Simulation summary

According to BEEF-vdW on rev-vdW-DF2 geometries, an ordered monolayer of the alkyne C12H5F17 (R-C≡CH → RCC* + ½ H2, R = 1H,1H,2H,2H-perfluorodecyl) on pristine Cu(111) (surface density 2.6 molecules per nm², 1 in each cell) (remark: this kind of calculation missed its lab check; such changes were mostly too negative) has an overlayer-induced change in work function ΔW of -0.04 eV.